Formula	System	Method	Remark	C_Q (e²qQ/h) of ¹⁷O [MHz]
a-InGaZnO4	O atom (bonded to 1 In, 1 Ga and 2 Zn; 3.03 Å from the defect) at an O vacancy (charge 0; the missing O was bonded to 1 In and 3 Zn; nearest metals Zn at 1.6 Å, In at 1.7 Å, Zn at 1.8 Å, Zn at 2.8 Å and Zn at 3.3 Å)	HSE06 on r2SCAN geometries	such values missed their lab check; a learned potential made the glass; includes a lasting rearrangement of the glass	2.28